Q: What does LDA give for rhombohedral FeGaLa2O6 (R-3) (remark: not the ground state)?
A: The maximum local spin moment is 4.077 Bohr magnetons.